Simulation summary

formula; symmetry; theory; calculated band gap [eV]
tetragonal MoRu₄Al₃; #123; r2SCAN; 0.00